Simulation summary

compound, space group, case, functional, result
AsGa2In3Sb4, #44, -, r2SCAN, a 4.450 Å; b-axis lattice constant 4.451 Å; unit-cell edge length c 31.56 Å; ρ 5.555 g/cm3; mean nearest-neighbour (NN) spacing 2.702 Å
C2ScSe2Y3, #156, -, r2SCAN, a 3.705 Å; unit-cell edge length c 13.01 Å; ρ 5.300 g/cm3; mean nearest-neighbour (NN) spacing 2.589 Å
NNi3Sn, #221, +1.5% biaxial strain in the (111) plane, r2SCAN, a 3.881 Å; ρ 8.780 g/cm3; mean nearest-neighbour (NN) spacing 2.095 Å; minimum first-shell distance around N 1.940 Å; maximum distance from N to its first-shell neighbors 1.940 Å; out-of-plane strain ε⊥ for the (111) orientation -1.984 %
AgRbSe2Zn, #67, -, HSE06, a 6.142 Å; b-axis lattice constant 14.11 Å; unit-cell edge length c 6.678 Å; ρ 4.782 g/cm3; mean nearest-neighbour (NN) spacing 2.711 Å; Ag–neighbour distance averaged over the 2 closest atoms 2.490 Å